{"formula": "cubic diamond (C)", "case": "silver substitutional (AgC), charge -1, spin 1, about C3v symmetry, nucleus: C with 4 C at 1.54 to 1.56 Å, 2.97 Å from the atom with the most spin, mean of 3 alike", "xc": "DFT-HSE06", "isotropic HFCC for ¹³C [MHz]": 4.82, "¹³C anisotropic hyperfine parameter b (A∥ = a + 2b) [MHz]": -0.52, "Voronoi spin population of the atom [electrons]": 0.014, "local s-channel spin population (PAW-sphere projection) [electrons]": 0.002, "p-orbital spin population in the atom's PAW sphere [electrons]": 0.009}
{"formula": "4H-SiC", "sg": "P63mc, hexagonal", "case": "platinum incorporated on the silicon sublattice (PtSi), 4H polytype, charge +1, spin 1/2, on the hexagonal site of Si, about Cs symmetry, nucleus: C with 4 Si at 1.88 to 1.89 Å, 4.79 Å from the atom with the most spin", "xc": "r2SCAN on HSE06 geometries", "remark": "in a test radical the isotropic part was over 25% off the all-electron value", "isotropic HFCC for ¹³C [MHz]": 12.4, "¹³C anisotropic hyperfine parameter b (A∥ = a + 2b) [MHz]": 2.45}